r2SCAN+rVV10 predicts that Al1 B1 Ga1 N3 [P-3m1] has a computed smallest direct gap of 1.731 eV.